Computed values

According to DFT (PBEsol), rhombohedral Sc$_{2}$InAlO$_{6}$ in #146 has a theoretical band gap E$_{g}$ of 3.87 eV. According to Stillinger-Weber (force field), trigonal Hg$_{2}$CdTe$_{3}$ in #156 has an atomic volume of 33.8 Å³ per atom. At the DFT (PBEsol) level, rhombohedral Sc$_{2}$CS in #160 shows a density ρ of 2.864 g cm⁻³, an average nearest-neighbor distance ⟨d$_{NN}$⟩ of 2.201 Å, an a-axis length of 3.702 Å, a lattice constant c of 19.64 Å and a mean first-shell distance ⟨R⟩ for the Sc site of 2.182 Å. At the DFT (PBEsol) level, rhombohedral strontium disilicide in #166 shows a wavenumber of the lowest-lying optical phonon at the Brillouin zone centre (negative if imaginary) of 127.9 cm^-1.